Computed values

compound; method; result
hafnium triselenide (101) on a trigonal silicon nitride (10-10) substrate, lattice match 2; r²SCAN+rVV10 with HSE06 band edges; "VBO (HfSe3 − Si3N4) 1.35 eV; CBO (HfSe3 − Si3N4) -3.97 eV"
NbRuSb(110) on a lutetium phosphate (100) substrate; r²SCAN+rVV10 with HSE06 band edges; "VBO (NbRuSb − LuPO4) 4.54 eV; CBO (NbRuSb − LuPO4) -2.76 eV"